{"compound": "Sn2BiSbSe2S3", "space_group": "Cm", "method": "PET-OMat-S (machine-learned potential)", "ΔE_f [eV/atom]": -0.33}
{"compound": "CoPtCu2Al4", "space_group": "P4mm", "method": "MS0", "remark": "doubtful: it includes the strain energy of another functional's geometry", "ΔE_f [eV/atom]": -0.59}
{"compound": "Na3VSSe3", "space_group": "R3m", "method": "r²SCAN", "ΔE_f [eV/atom]": -1.08}
{"compound": "Y2ZnMnO6", "space_group": "C2/m", "system": "ferromagnetic", "method": "optB88-vdW", "remark": "doubtful: it includes the strain energy of another functional's geometry", "ΔE_f [eV/atom]": -3.04}